{"formula": "ordered AgIn0.5Al0.5Se0.5S1.5", "sg": "#1", "xc": "DFT (LDA)", "energy of formation [eV per atom]": -0.6}
{"formula": "Hf2AlN MAX phase", "sg": "#194", "xc": "MACE-MPA-0 (machine-learned potential)", "energy of formation [eV per atom]": -1.1}
{"formula": "CdPbF6", "sg": "R-3", "xc": "DFT-PBEsol", "energy of formation [eV per atom]": -2.0}
{"formula": "WRh2Cu", "sg": "Pmmm", "xc": "AM05", "energy of formation [eV per atom]": -0.1}